Calculated properties

* bare AlN(11-20), reaction AsH3(g) → AsH2* + H* (dissociative adsorption; AsH2 goes to the Al atom and H to the N atom) at two bonded surface atoms (bare Al and bare N), simulation cell of area 1.07 nm²: r²SCAN+rVV10 TS bond length of the new As-Al bond 2.72 Å, TS bond length of the new H-N bond 1.45 Å, saddle-point distance R(As···H) of the bond broken in the reaction 1.83 Å, lower limit of the transition-state imaginary vibrational frequency 1158 cm⁻¹